bare (101) surface of anatase TiO₂, etch step Br2(g) → Br (on 1 O) + Br (on 1 Ti) (Br2 breaking its Br-Br bond), periodic slab with a lateral area of 1.16 nm²
functional: HSE06-D3(BJ)//r2SCAN+rVV10
remark: not checked against measurements
energy of adsorption before reaction (negative = favourable): -0.61 eV
product energy minus the sum of the isolated reactant energies: 0.19 eV

the reaction SiH2Br2* → SiHBr2* + H* on Si-terminated hexagonal MoSi2(10-11)
functional: optB88-vdW//rev-vdW-DF2
remark: the same calculation in rev-vdW-DF2 missed its lab check; the saddle is mainly another motion than the bond's breaking; further bonds break past the saddle
activation barrier relative to the adsorbed reactant: 0.27 eV
apparent activation energy relative to the gas-phase reactant: -0.31 eV